Calculated properties

With r2SCAN+U, we obtain for Hf2TaV3O14 [R-3] an incompressibility of 65 GPa.